Simulation summary

compound; space group; system; theory; remark; result
gaseous RhCp(CO)(thf); -; name: carbonyl(cyclopentadienyl)(tetrahydrofuran)rhodium; G0W0@ωB97X-D3(BJ)//ωB97X-D3(BJ); not checked against measurements; "ionisation energy of occupied level 13, counted from the highest, degenerate levels grouped 14.3 eV; ionisation energy of occupied level 14, counted from the highest, degenerate levels grouped 14.6 eV; ionisation energy of occupied level 15, counted from the highest, degenerate levels grouped 14.7 eV; ionisation energy of occupied level 16, counted from the highest, degenerate levels grouped 15.1 eV; ionisation energy of occupied level 17, counted from the highest, degenerate levels grouped 16.2 eV; ionisation energy of occupied level 18, counted from the highest, degenerate levels grouped 17.4 eV"
amorphous In-Ga-Zn oxide (In:Ga:Zn = 1:3:2); -; O atom (bonded to 1 In, 1 Ga and 2 Zn at 1.93 to 2.22 Å), defect-free, quenched sample 6; HSE06 on r2SCAN geometries; "such values missed their lab check; a learned potential made the glass"; ¹⁷O quadrupole coupling C_Q (eQV_zz/h) -2.90 MHz
(10-10)-oriented β-Si3N4 with 4.5 NH2 and 4.5 NH surface species per nm²; -; "band of the Hf-N stretch of N bonded to two C and Hf (mixed with the rock of CH3 bonded to N; 2 modes per cell) at the reacting site after the step N-H* + Hf(NMe2)4 → N-Hf(NMe2)3* + HNMe2, 1.3 nm² cell"; r2SCAN+rVV10; "the product may have lower forms; less sure, as it couples to atoms that were held"; portion of the band attributable to the stated motion 38 %
an extra Ag atom in amorphous La2Si2O7; -; charge 0, mean over cells' lowest sites; r2SCAN meta-GGA; "this method missed its lab check; a learned potential made the glass"; distance from Ag to its nearest neighbor 2.35 Å
a single Sb adatom on bare RuAl(110); -; -; rev-vdW-DF2; -; "shortest interatomic distance to Ru at the equilibrium adsorption site (lowest in energy) 2.57 Å; adatom z coordinate at its ground-state site, with the clean surface's topmost atom at z = 0 2.08 Å; Bader charge at the lowest-energy site 0.05 e; adatom local spin magnetic moment, magnitude, by Hirshfeld analysis at the energetically most favourable site 0.00 Bohr magnetons"
aqueous oxidation of the Si-H bond of SiF3-H by peracetic acid with HF; -; 3 further explicit waters, etchant at 1 mol/L, its parts already together, multistep oxidation; PBE0-D3(BJ)/SMD//B3LYP-D4; "this method missed its lab check; the change with temperature is unreliable"; log10 k (Eyring, per bond, k in s⁻¹, 80 °C, 1 M preassociated etchant) 1.3
pristine Ru(0001); -; ordered monolayer of the sulfonic acid C10H5F17O3S (R-SO3H → RSO3* + ½ H2, R = 1H,1H,2H,2H-perfluorodecyl); optB88-vdW on rev-vdW-DF2 geometries; "not checked against measurements; a small difference, which magnifies errors"; "energy change per molecule added on taking the packing density from 2.27 to 2.65 per nm² (negative if energy is released) -4.4 eV; energy change per molecule added on taking the packing density from 2.65 to 3.17 per nm² (negative if energy is released) -3.5 eV"
(10-14)-oriented MgCl2 surface; -; reaction Mg(CNCH3)2* + 2 Cl* → Mg vacancy + MgCl2(CNCH3)2(g) at a top Mg atom (originally bonded to 5 Cl), 1.56 nm² cell; r2SCAN+rVV10; "not checked against measurements; a state may be metastable"; ΔE_des of the etch product 2.85 eV
polar orthorhombic hafnium oxide; Pca21, orthorhombic; Ta-La pair (TaHf–LaHf), charge -3, spin 1/2, about C1 symmetry, nucleus: Hf with 7 O at 2.05 to 2.20 Å, 3.44 Å from the atom with the most spin; DD-PBE0 on HSE06 geometries; the electron may be partly the host's own; spin-up minus spin-down electron count in the atom's Voronoi cell 0.008 electrons
rutile titanium dioxide; -; Cr atom occupying a Ti lattice site (CrTi), charge 0, spin 1, about C2 symmetry; PBEsol on HSE06 geometries; -; "total spin population on the Cr atoms 1.85 electrons; total spin population on the O atoms -0.01 electrons; total spin population on the Ti atoms 0.16 electrons"
SiH2I2/RhSi(011) (MnP-type, b < a < c setting, Si-terminated) with 10.1 F/nm² preadsorbed; -; 1.58 nm² cell; RPBE//rev-vdW-DF2; "the same calculation in rev-vdW-DF2 missed its lab check on clean surfaces; the surface itself rearranges; the layer rearranges into a lower form than its reference; the layer has a lower arrangement that the search missed; may include a further rebuilding of the surface"; adsorption energy E_ads (negative = bound) -0.19 eV
amorphous multicomponent oxide with In, Ga and Zn cations in a mole ratio of 1:4:1; -; "Ga atom (bonded to 5 O; 3.76 Å from the defect) at an O vacancy (charge +2; the missing O was bonded to 2 Ga and 1 Zn; nearest metals Ga at 2.0 Å, Ga at 2.3 Å, Ga at 2.6 Å, Zn at 2.7 Å and In at 3.4 Å)"; HSE06 on r2SCAN geometries; "such values missed their lab check; a learned potential made the glass; includes a lasting rearrangement of the glass"; ⁷¹Ga quadrupolar coupling constant C_Q 10.4 MHz
V_O–N complex near the a-Al2O3/β-Ga2O3(-201) interface; -; 0.7 Å into the amorphous Al2O3 from interface 2; HISS; "one site in one model; includes a wider rearrangement of the stack; an unsure charge correction; the same calculation in HSE06 missed its lab check"; "ε(+5/+1) above the β-Ga2O3 valence band maximum 2.57 eV; ε(+5/0) above the β-Ga2O3 valence band maximum 2.61 eV"
rutile SnO2; P42/mnm; Pt on Sn's site, net spin 1 μB at charge +1 and 0 μB at charge 0; HISS; -; "mass-weighted atomic displacement between the relaxed +1 and 0 charge states 1.23 amu^½ Å; largest single-atom relaxation between charge states +1 and 0 0.09 Å"
β-ZrF4(100) with one added ZrF4 unit; -; ligand transfer F* + AlCl(CH3)2 → CH3* + AlFCl(CH3), which hands CH3 to the added Zr atom (originally bonded to 6 F), 1.54 nm² cell; RPBE//r2SCAN+rVV10; "not checked against measurements; a surface atom is also pulled from its site; the product has a lower form"; "reaction energy from the separated reactants to the separated products 0.67 eV; energy change on desorption of the gaseous product 1.10 eV"
beta-gallium oxide; -; Sn-Li pair (SnGa–LiGa), charge +1, spin 1, on the Ga site with 4 O at a mean 1.84 Å and the Ga site with 6 O at a mean 2.00 Å, about Cs symmetry; HSE06 hybrid DFT; -; "total spin population on the Ga atoms -0.04 electrons; total spin population on the Li atoms -0.01 electrons; total spin population on the O atoms 2.05 electrons; total spin population on the Sn atoms 0.00 electrons"
indium gallium oxide (amorphous, 1 In per 1 Ga); -; "Ga atom (with a share of the trapped electrons; neighbours O at 1.87, 1.95 and 1.96 Å; nearest metal In at 3.06 Å; 1.57 Å from the defect) at an O vacancy (charge 0; the missing O was bonded to 3 In and 1 Ga; nearest metals Ga at 1.6 Å, In at 2.1 Å, In at 2.3 Å, In at 2.6 Å and In at 3.2 Å)"; r2SCAN meta-GGA; a learned potential made the glass; increase in s-electron count within the atomic sphere relative to the same atom without the defect 0.10
zinc-blende-type AlN alloyed with Ca and Ge at cation fractions of 25% and 25%, respectively; -; stress-free, one quasi-random Al24Ca12Ge12N48 cell; r2SCAN+rVV10; -; unit-cell volume per cation site 24.22 Å³
amorphous SiO2 with 4.1 OH per nm²; -; "reaction O-H* + O-SiF3* → (O)2SiF2* + HF (later ligand exchange; following O-H* + SiF4 → O-SiF3* + HF; the grafted Si is bonded to one O of the surface), 1.45 nm² cell"; RPBE//r2SCAN+rVV10; "r2SCAN+rVV10 missed its lab check on barriers; a higher saddle may lie on the way; one patch of a glass that a learned potential made"; "barrier height 1.21 eV; reverse reaction barrier relative to the adsorbed product state 0.57 eV"
amorphous multicomponent oxide with In, Ga and Zn cations in a mole ratio of 2:1:2; -; In atom (bonded to 4 O at 2.01 to 2.09 Å), defect-free, quenched sample 7; r2SCAN meta-GGA; "such values missed their lab check, which had only other elements; a learned potential made the glass; the sign means little, as η is near 1"; "¹¹⁵In quadrupolar coupling constant C_Q 172 MHz; quadrupolar asymmetry 0.93"
CoF adsorbed on the Co/Si-terminated CoSi2(110) surface; -; -; optB88-vdW//rev-vdW-DF2; "the same calculation in rev-vdW-DF2 missed its lab check; some starts fell apart, so it may be short-lived"; E_form (ref. Co(s), HF(g), H2(g)) -0.05 eV
amorphous In-Ga-Zn oxide (In:Ga:Zn = 1:1:4); -; "In atom (bonded to 5 O; 2.71 Å from the defect) at interstitial H (charge +1; as a hydroxyl; nearest metals Zn at 2.4 Å, Zn at 2.4 Å, Zn at 2.5 Å, Zn at 2.7 Å and In at 2.7 Å)"; LAK on r2SCAN geometries; "such values missed their lab check, which had only other elements; a learned potential made the glass"; ¹¹⁵In quadrupolar coupling constant C_Q -246 MHz
InGaZnO4; P2/m; Al on Ga's site next to Li on Zn's site, with its cations ordered, net spin 1 μB at charge 0 and 0 μB at charge -1; r2SCAN + one-dimensional multiphonon theory with HSE06 coupling; "the pair isn't bound at some charges; depends on the cell's size; from an extrapolated curve; near or past the s-wave limit, so it only shows fast capture; such values missed their lab check badly, and real capture can be far faster"; hole-capture cross section of the -1 charge state at 300 K, direct multiphonon process 1.6e-14 cm²
rearranged form of fluorinated wurtzite ZnO(10-10), with F; -; recoil ejection of ZnF from the surface, kick along the outward normal to the group ZnF as a whole with ligands that it shared with its neighbours, which has 3 Zn-F, 1 Zn-O and 1 F-Zn bonds to the surface and whose Zn lies 1.34 Å below the highest atom, 1.34 nm² cell at 0 K, one trajectory after a recoil of 6.119 eV; r2SCAN molecular dynamics; may be off, as the trajectory didn't conserve energy well; "potential energy change ΔV at 15.28 fs along the trajectory 1.13 eV; potential energy change ΔV at 32.36 fs along the trajectory 2.08 eV; potential energy change ΔV at 53.36 fs along the trajectory 2.95 eV; potential energy change ΔV at 74.36 fs along the trajectory 3.13 eV; potential energy change ΔV at 104.36 fs along the trajectory 4.11 eV; potential energy change ΔV at 146.36 fs along the trajectory 4.81 eV"
SiH2Cl2* → SiH2Cl* + Cl* on F-precovered, Si-terminated Mo3Si(110) (14.8 F/nm²); -; 1.35 nm² cell; harmonic transition-state theory on optB88-vdW//rev-vdW-DF2; "the same calculation in rev-vdW-DF2 missed its lab check on clean surfaces' barriers; the layer has a lower arrangement that the search missed; the surface itself rearranges; counts from the reactant's rearranged layer; the top may be too high, as its layer is in a higher form than the reactant's; may include a further rebuilding of the surface"; log10 of the reactive sticking coefficient at 300 °C, neglecting site blocking by the layer -22.0
normal spinel magnesium aluminate; -; Ta atom occupying an Al lattice site (TaAl); HSE06 hybrid DFT; -; full width at half maximum of the emission band at 300 K for hole capture at charge +1 0.79 eV
GaAlSb2 (gallium aluminum antimonide); P-4m2, tetragonal; In atom occupying a Ga lattice site (InGa), an ordered alloy, with the pure elements as reservoirs; rev-vdW-DF2 with HSE06 band edges; not checked against measurements; "midgap formation energy 0.28 eV; defect charge state q (EF at midgap) 0.00 e"
monoclinic (P21/c) HfO2 with Y on 6.25% of the cation sites and compensating vacancies on 1.56% of the O sites; -; clamped to the polar phase's (001) plane at 0% biaxial strain, in its own lowest orientation, one quasi-random Hf30Y2O63 cell; r2SCAN meta-GGA; not checked against measurements; total energy relative to the ferroelectric orthorhombic (Pca2_1) film -41.3 meV per formula unit
the sublimation Ga2(C12H27O4Si)2(Me)4(s) → Ga2(C12H27O4Si)2(Me)4(g) (C12H27O4Si has SMILES CC(C)(C)O[Si]([O-])(OC(C)(C)C)OC(C)(C)C); -; molecular crystal, space group Pnn2, 2 formula units per primitive cell, hypothetical packing copied from the Al analogue; r2SCAN+rVV10//rev-vdW-DF2; the same calculation in rev-vdW-DF2 missed its lab check on differences between like compounds; "sublimation energy at 0 K without ZPE 158.6 kJ mol⁻¹; latent heat of sublimation at 298 K, estimated by subtracting 2RT from the static energy 153.6 kJ mol⁻¹"
molybdenum; Im-3m, cubic; (100) cleavage through a layer of substitutional Re on Mo sites, 2.52 Re per nm² or 1 per 4 primitive cells of the plane, neutral cell, cut between atomic planes 1.58 Å apart; r2SCAN meta-GGA; r2SCAN probably overstates the clean faces' magnetism; ideal work of separation (rigid, fully separated) 7.677 J m⁻²
zinc-blende ZnSe; F-43m; Cl on Se's site next to interstitial H, charge 0, C2v symmetry, local vibrational mode: the 3rd highest of 4, a bend or wag of H across its bonds to Zn and Zn; RPBE at r2SCAN's lattice; -; ω_harm (64-site cell, 1 k-point) 547 cm-1
Re; P63/mmc; free-standing 1.05 nm diameter [10-10] nanowire, 28 atoms per repeat, 300 K, current along the wire; r2SCAN meta-GGA; "not checked against measurements; magnetic here, unlike the bulk, perhaps spuriously; functionals differ widely on its moments"; "ballistic conductance for a Fermi level shift of -0.2 eV 6.31 G₀; ballistic conductance for a Fermi level shift of -0.1 eV 5.39 G₀; ballistic conductance for a Fermi level shift of +0.1 eV 5.82 G₀; ballistic conductance for a Fermi level shift of +0.2 eV 6.31 G₀"